Formula	Space group	Case	Method	Remark	Result
Zr2N2Se	P6_3/mmc	-	r2SCAN	-	heat of formation -1.90 eV atom⁻¹
ordered Mg0.5Hg0.5SiP2	I-4	lithium interstitial defect (Li_i)	a hydrogen-like model (on r2SCAN's band mass)	a hydrogen-like estimate	donor ionization energy ΔED from the conduction band edge 0.03 eV; distance of the deepest charge transition level from the closer band edge 0.03 eV
MgGa2SiN4	I-42m	vacancy on the nitrogen sublattice (V_N)	the study of a defect in HSE06 (with r2SCAN's lattice and size correction)	-	defect acceptor ionization energy EA − EV calculated with HSE06 3.79 eV; HSE06 energy separation between the deepest anion vacancy level and the nearer band edge 0.85 eV; HSE06 donor charge transition level below the conduction band minimum 0.85 eV
YRuB2	Pnma	-	r2SCAN	-	total magnetic moment per atom 0.00 Bohr magnetons per atom